Q: What does DD-PBE0+SOC give for alpha-BaHfP2O8 (+1.5% uniaxial strain parallel to [001])?
A: The computed E_g^dir is 8.715 eV.

Task: estimate the DFT-HSE06 result for Al6P2AsSb3 (P3m1) (+3% biaxial strain in the (11-20) plane, other dimensions held).
Answer: computed E_g^dir 0.766 eV, strain energy 22.29 meV atom⁻¹ and ⟨σ_∥⟩ (tension positive) 4.406 GPa

Q: What does DFT-HSE06 give for MgHgO2 (R-3m, rhombohedral)?
A: The computed E_g^dir is 3.679 eV.

Q: What does HSE12s give for Mg2Zn2S3Se (P3m1, trigonal)?
A: The computed E_g^dir is 3.086 eV.